crystal	theory	remark	result
cubic Co2MnSi(110) on cubic Cu3TaS4(110)	r2SCAN+rVV10	-	shortest distance across 2.17 Å; interface dipole 0.65 eV
HfNBr on MoSi2N4	HSE06 with r2SCAN's spin-orbit shift	-	calculated lower sheet's gap 2.396 eV; calculated upper sheet's gap 2.972 eV
Ir(001)/baddeleyite-type HfO2(−111)	r2SCAN+rVV10	-	spacing 1.57 Å
Hf4CuSi4 on SiGe(001)	DFT-r2SCAN	-	interface energy 0.00 J/m²
cubic Nb3Pt(100) contact on zinc-blende BeTe(110)	r2SCAN+rVV10 with HSE06 band edges	this method failed a lab check: a barrier's change between two metals on one substrate	electron barrier 1.32 eV; hole barrier 1.06 eV
diamond(111)–Nb3Ga interface	r2SCAN with HSE06 band edges	this method failed its lab check	electron barrier 3.93 eV; hole barrier 1.37 eV
PtTeSe/SnS heterobilayer	r2SCAN+rVV10 with HSE06 band edges	this method failed a lab check: barrier for holes	hole barrier from the lower sheet into the upper 0.125 eV
Ge(110)–TiSi2 interface	DFT-r2SCAN	-	interface energy 1.07 J/m²